First-principles data

Crystal & Case & Method & Remark & Result \\
\hline
pristine Cu(111) & inhibitor layer of benzenethiol (bound by PhSH → C6H5S* + ½ H2), 1.48 nm² surface unit cell & r2SCAN+rVV10 & this method missed its lab check on layers' densities and losses; the full layer is bonded otherwise than a lone molecule & reaction energy per additional molecule on increasing the coverage from 4.7 to 5.4 nm⁻² -1.09 eV; reaction energy per additional molecule on increasing the coverage from 5.4 to 6.1 nm⁻² 2.75 eV \\
bare monoclinic HfO2(001) & ordered monolayer of the thiol C2H6S (R-SH → RS* + H*, R = ethyl, H* on a surface anion) & optB88-vdW on rev-vdW-DF2 geometries & not checked against measurements; a small difference, which magnifies errors & reaction energy per additional molecule as coverage goes from 2.53 to 3.79 nm⁻² (negative if favourable) -1.2 eV \\
clean tungsten (110) surface & ordered monolayer of the carboxylic acid C19H38O2 (R-COOH → RCOO* + ½ H2, R = octadecyl) & BEEF-vdW on rev-vdW-DF2 geometries & not checked against measurements; a small difference, which magnifies errors; at one density or more, a carboxylate has bent over, and binds through its carbon too & reaction energy per additional molecule as coverage goes from 3.54 to 4.04 nm⁻² (negative if favourable) -2.3 eV \\
a-Si$_{3}$N$_{4}$ with an areal density of 4.3 per nm² for NH$_{2}$ and 4.3 per nm² for NH & inhibitor layer of pyrrole (bound by pyrrole → C4H4N* + H*, opening a bond of the surface), 1.16 nm² surface unit cell & HSE06-D3(BJ)//r2SCAN+rVV10 & r2SCAN+rVV10 missed its lab check on layers' densities and losses; one patch of a glass that a learned potential made; sensitive to the site; the slab has a lower form; this layer may not form & reaction energy per additional molecule on increasing the coverage from 0 to 0.9 nm⁻² -1.98 eV \\
AlN(0001) surface terminated by NH$_{2}$ on three quarters of the top Al and by NH$_{3}$ on the remaining quarter & inhibitor layer of butylphosphonic acid (bound by BuPO3H2 → PC4H10O3* + H*), 1.00 nm² surface unit cell & r2SCAN+rVV10 & this method missed its lab check on layers' densities and losses; the polar slab has an unscreened field; this layer may not form & reaction energy per additional molecule on increasing the coverage from 0 to 1 nm⁻² -1.61 eV; reaction energy per additional molecule on increasing the coverage from 1 to 2 nm⁻² -1.84 eV; reaction energy per additional molecule on increasing the coverage from 2 to 3 nm⁻² -1.59 eV; reaction energy per additional molecule on increasing the coverage from 3 to 4 nm⁻² -1.54 eV; reaction energy per additional molecule on increasing the coverage from 4 to 5 nm⁻² -0.79 eV \\
bare TiN(100) & inhibitor layer of HCOOH (bound by HCOOH → CHO2* + ½ H2), 1.78 nm² cell & RPBE//r2SCAN+rVV10 & r2SCAN+rVV10 missed its lab check on layers' densities and losses; its electronic state is in doubt & reaction energy per additional molecule on increasing the coverage from 3.9 to 4.5 nm⁻² -1.36 eV; reaction energy per additional molecule on increasing the coverage from 4.5 to 5 nm⁻² -1.23 eV; reaction energy per additional molecule on increasing the coverage from 5 to 5.6 nm⁻² -1.00 eV; reaction energy per additional molecule on increasing the coverage from 5.6 to 6.2 nm⁻² 0.58 eV \\
pristine Co(0001) & inhibitor layer of butanal (bound by butanal → C4H7O* + ½ H2), 1.47 nm² surface unit cell & rev-vdW-DF2//r2SCAN+rVV10 & r2SCAN+rVV10 missed its lab check on layers' densities and losses & reaction energy per additional molecule on increasing the coverage from 0 to 0.7 nm⁻² -0.88 eV; reaction energy per additional molecule on increasing the coverage from 0.7 to 1.4 nm⁻² -0.96 eV; reaction energy per additional molecule on increasing the coverage from 1.4 to 2 nm⁻² -0.73 eV; reaction energy per additional molecule on increasing the coverage from 2 to 2.7 nm⁻² -0.92 eV; reaction energy per additional molecule on increasing the coverage from 2.7 to 3.4 nm⁻² -0.90 eV; reaction energy per additional molecule on increasing the coverage from 3.4 to 4.1 nm⁻² -1.09 eV \\
amorphous Al2O3 with 7.2 OH per nm² & inhibitor layer of methanethiol (bound by MeSH + OH* → CH3S* + H2O), 1.11 nm² cell & ωB97M-V//r2SCAN+rVV10 & r2SCAN+rVV10 missed its lab check on layers' densities and losses; one patch of a glass that a learned potential made; the full layer is unfavourable at 200 °C and 100 Pa; the slab has a lower form & reaction energy per additional molecule on increasing the coverage from 3.6 to 4.5 nm⁻² 0.34 eV; reaction energy per additional molecule on increasing the coverage from 4.5 to 5.4 nm⁻² 0.67 eV \\
bare Rh(111) & ordered monolayer of the thiol C18H38S (R-SH → RS* + ½ H2, R = octadecyl) & rev-vdW-DF2 & not checked against measurements; a small difference, which magnifies errors & reaction energy per additional molecule as coverage goes from 4.02 to 4.60 nm⁻² (negative if favourable) -2.8 eV; reaction energy per additional molecule as coverage goes from 4.60 to 5.36 nm⁻² (negative if favourable) -2.1 eV \\
pristine Pt(111) & inhibitor layer of bis(dimethylamino)dimethylsilane (bound by SiMe2(NMe2)2 → SiC6H17N2* + ½ H2), 1.67 nm² surface unit cell & optB88-vdW//r2SCAN+rVV10 & r2SCAN+rVV10 missed its lab check on layers' densities and losses & reaction energy per additional molecule on increasing the coverage from 0 to 0.6 nm⁻² -1.76 eV \\
bare m-WO$_{3}$(001) surface & ordered monolayer of the carboxylic acid C5H10O2 (R-COOH → RCOO* + H*, R = butyl, H* on a surface anion) & rev-vdW-DF2 & not checked against measurements; a small difference, which magnifies errors; at one density or more, protons moved, so the layer isn't quite the equation's product & reaction energy per additional molecule as coverage goes from 1.84 to 3.69 nm⁻² (negative if favourable) -1.4 eV \\
pristine Ru(0001) & inhibitor layer of 1-hexene (bound by BuCHCH2 → C6H11* + ½ H2), 1.57 nm² surface unit cell & RPBE//r2SCAN+rVV10 & r2SCAN+rVV10 missed its lab check on layers' densities and losses; the full layer's count is a toss-up & reaction energy per additional molecule on increasing the coverage from 3.8 to 4.4 nm⁻² -0.85 eV; reaction energy per additional molecule on increasing the coverage from 4.4 to 5.1 nm⁻² 2.47 eV \\
non-crystalline SiO$_{2}$ with 4.1 surface OH groups per square nanometer & inhibitor layer of phenylphosphonic acid (bound by PhPO3H2 + OH* → PC6H6O3* + H2O), 1.45 nm² surface unit cell & HSE06-D3(BJ)//r2SCAN+rVV10 & r2SCAN+rVV10 missed its lab check on layers' densities and losses; one patch of a glass that a learned potential made; the slab has a lower form & reaction energy per additional molecule on increasing the coverage from 0 to 0.7 nm⁻² -1.08 eV; reaction energy per additional molecule on increasing the coverage from 0.7 to 1.4 nm⁻² -0.86 eV; reaction energy per additional molecule on increasing the coverage from 1.4 to 2.1 nm⁻² -1.56 eV; reaction energy per additional molecule on increasing the coverage from 2.1 to 2.8 nm⁻² -0.55 eV; reaction energy per additional molecule on increasing the coverage from 2.8 to 3.4 nm⁻² -0.46 eV; reaction energy per additional molecule on increasing the coverage from 3.4 to 4.1 nm⁻² -0.01 eV \\
pristine Mo(110) & inhibitor layer of trimethoxy(propyl)silane (bound by Si(nPr)(OMe)3 → SiC5H13O2* + CH2O* + ½ H2), 1.54 nm² surface unit cell & RPBE//r2SCAN+rVV10 & r2SCAN+rVV10 missed its lab check on layers' densities and losses; its electronic state is in doubt; the first product reacted further & reaction energy per additional molecule on increasing the coverage from 2 to 2.6 nm⁻² 4.53 eV \\
clean silver (111) surface & ordered monolayer of the thiol C8H18S (R-SH → RS* + ½ H2, R = octyl) & BEEF-vdW on rev-vdW-DF2 geometries & not checked against measurements; without the metal adatoms that real thiolates bind; a small difference, which magnifies errors & reaction energy per additional molecule as coverage goes from 3.97 to 4.63 nm⁻² (negative if favourable) -1.4 eV; reaction energy per additional molecule as coverage goes from 4.63 to 5.56 nm⁻² (negative if favourable) -0.4 eV \\
bare Ir(111) & ordered monolayer of the thiol C4H10S (R-SH → RS* + ½ H2, R = butyl) & BEEF-vdW on rev-vdW-DF2 geometries & not checked against measurements; a thicker slab probably binds a little more strongly; a small difference, which magnifies errors & reaction energy per additional molecule as coverage goes from 3.93 to 4.49 nm⁻² (negative if favourable) -1.1 eV; reaction energy per additional molecule as coverage goes from 4.49 to 5.24 nm⁻² (negative if favourable) -1.3 eV \\